Calculated properties

amorphous InGaZnO4, In atom (bonded to 6 O; 2.67 Å from the defect) at interstitial H (charge -1; as a hydroxyl; nearest metals Zn at 2.4 Å, Zn at 2.4 Å, Zn at 2.5 Å, In at 2.7 Å and Ga at 2.8 Å) | DFT-r2SCAN (remark: not checked against measurements; a learned potential made the glass; metals trap two of the electrons, and in HSE06 such forms are almost never as stable as charge +1; includes a lasting rearrangement of the glass; without the cell's charged background, about 0.2 eV higher per unit of positive charge; with the core hole its sign may differ) | initial-state chemical shift of the In 1s binding energy from its mean in the defect-free film -0.52 eV | initial-state chemical shift of the In 1s XPS binding energy from the same atom's defect-free value 0.04 eV